An O atom (bonded to 2 In and 1 Ga; 3.90 Å from the defect) at interstitial H (charge -1; as a hydroxyl; nearest metals Ga at 2.4 Å, In at 2.8 Å, In at 2.8 Å, Ga at 2.9 Å and Zn at 2.9 Å) in amorphous InGaZnO$_4$ with a low mass density of 5.53 g cm⁻³ was studied in HSE06 on r²SCAN geometries (remark: such values missed their lab check; a learned potential made the glass; it may ionize in a larger cell; metals trap two of the electrons, and in HSE06 such forms are almost never as stable as charge +1; includes a lasting rearrangement of the glass), where its quadrupole coupling C_Q of ¹⁷O equals 5.49 MHz.